Calculated properties

Formula & Symmetry & Functional & Formation energy from the elements [eV/atom] \\
\hline
SrV3O8 & P21/m & PBEsol & -2.59 \\